DFT results

Formula & Symmetry & Case & Theory & Effective mass of electrons [m₀] & experiment \\
\hline
Na3VSe4 & I-43m & - & r2SCAN meta-GGA & 0.85 & - \\
ZB InP & - & pressure: 2 GPa & WC & 0.06 & InP (F-43m) at ambient pressure: electron mass 0.077 m_e (conductivity) \\
frankdicksonite (BaF2) & - & - & DFT (PBEsol) & 0.48 & - \\
RbICl2 & #166 & fixed CsICl2 cell & r2SCAN meta-GGA & 1.09 & - \\